DFT results

A two-dimensional (2D) nanosheet of Pb2CdO2Cl2 (#12) (1 ML) was studied in TM, where its ionization potential (IP) equals 5.97 eV.

Within HSE06, Hf3Co2CuAu2 (#40) is found to have a calculated bandgap of 0.00 eV.